Calculated properties

Formula & Space group & Case & Theory & Remark & Result \\
\hline
Au$_2$YbLiP$_2$ & #164 & lattice fixed to that of LiYbCu$_2$P$_2$ & r²SCAN & - & density of states within about 0.2 eV of the Fermi energy 0.534 states/eV per atom; G$_{Hill}$ 32.50 GPa; E$_{Hill}$ 91.58 GPa; C$_{11}$ 307.2 GPa; C$_{12}$ 165.7 GPa; C$_{13}$ 114.5 GPa \\
BaZnO2 & P3121 & -0.8% biaxial strain in the (10-10) plane & HSE06 & - & computed direct gap E$_g$,dir 4.008 eV; E(ε) − E(0) 1.030 meV atom⁻¹; mean biaxial stress (tension positive) -1.008 GPa \\
TiAl$_2$BaO$_6$ & #123 & - & GW (G0W0 from r2SCAN) & - & computed band gap 1.2 eV \\
Pt$_4$YCa$_3$ & #139 & - & AM05 & doubtful: it includes the strain energy of another functional's geometry & formation energy per atom -0.9 eV per atom \\